Computed values

Calculations on CaPd3Au2 (space group P6/mmm) with SCAN yield an electronic DOS in a window of about ±0.2 eV centered on the Fermi energy of 0.488 states/eV per atom.
Calculations on beta1-Cu3Al (space group Fm-3m) with SCAN yield an electronic DOS in a window of about ±0.2 eV centered on the Fermi energy of 0.252 states/eV per atom and an average Fermi velocity of 12.30 10⁵ m/s.
Calculations on Zr3Ga5 (space group Pmmm) (lattice fixed to that of Ti3Ga5) with r²SCAN yield an electronic DOS in a window of about ±0.2 eV centered on the Fermi energy of 0.358 states/eV per atom.
Calculations on SrAl (space group Cmcm) with SG4 yield an electronic DOS in a window of about ±0.2 eV centered on the Fermi energy of 0.912 states/eV per atom and an average Fermi velocity of 3.125 10⁵ m/s.
With BEEF-vdW, we obtain for Ta6O (space group C2/m) (external pressure of 15 GPa) an electronic DOS in a window of about ±0.2 eV centered on the Fermi energy of 0.508 states/eV per atom.
With LDA, we obtain for Hf2MoNi (space group P4/mmm) (lattice fixed to that of Hf2MoPd) an electronic DOS in a window of about ±0.2 eV centered on the Fermi energy of 0.861 states/eV per atom and an average Fermi velocity of 3.549 10⁵ m/s.
Calculations on La2AuZnSi2 (space group P-6m2) with GGA-PBEsol yield an electronic DOS in a window of about ±0.2 eV centered on the Fermi energy of 0.893 states/eV per atom.
Calculations on MgYAu2Cd2 (space group P-3m1) (+1% biaxial strain in the (0001) plane) with HSE12 yield an electronic DOS in a window of about ±0.2 eV centered on the Fermi energy of 0.371 states/eV per atom, an E_strain of 2.610 meV per atom and an average in-plane stress (tensile positive) of 1.966 GPa.
Calculations on LaAu5 (space group P4/mmm) with HSE yield an electronic DOS in a window of about ±0.2 eV centered on the Fermi energy of 0.259 states/eV per atom.
Calculations on MnGaSi (space group I4/mmm) (biaxial ε_∥ = +2%, (001) plane) with LDA yield an electronic DOS in a window of about ±0.2 eV centered on the Fermi energy of 0.569 states/eV per atom, an E_strain of 9.260 meV per atom and an average in-plane stress (tensile positive) of 5.855 GPa.
With r²SCAN, we obtain for MgTiNi2 (space group Fm-3m) an electronic DOS in a window of about ±0.2 eV centered on the Fermi energy of 0.757 states/eV per atom, an average Fermi velocity of 4.041 10⁵ m/s, an unscreened plasma energy averaged over polarisation directions of 5.129 eV and an orientation-averaged ρλ product of 8.104 10⁻¹⁶ Ω m².
With HSE, we obtain for BaNi3 (space group R-3m) (uniaxial [0001] strain of -2%) an electronic DOS in a window of about ±0.2 eV centered on the Fermi energy of 0.552 states/eV per atom, an average Fermi velocity of 4.469 10⁵ m/s, an E_strain of 2.831 meV per atom and a uniaxial tensile stress (negative in compression) of -2.440 GPa.
Calculations on CaIr2O6 (space group P-31m) with GGA-PBEsol yield an electronic DOS in a window of about ±0.2 eV centered on the Fermi energy of 0.747 states/eV per atom, a spin polarization near the Fermi level of 58.79 % and a maximum spin magnetic moment on a single atom of 0.554 μB.
With rVV10, we obtain for laitakarite (Bi4Se2S) an electronic DOS in a window of about ±0.2 eV centered on the Fermi energy of 0.128 states/eV per atom, a Voigt–Reuss–Hill shear modulus of 18.23 GPa, a Young's modulus (Voigt–Reuss–Hill average) of 47.39 GPa, a c11 of 74.50 GPa, a c12 of 30.99 GPa and a c13 of 28.51 GPa.
With revTPSS, we obtain for AuSiP2 (space group P-4m2) an electronic DOS in a window of about ±0.2 eV centered on the Fermi energy of 0.387 states/eV per atom and an average Fermi velocity of 4.317 10⁵ m/s.
Calculations on Ti4Al (space group I4/m) with WC yield an electronic DOS in a window of about ±0.2 eV centered on the Fermi energy of 1.357 states/eV per atom.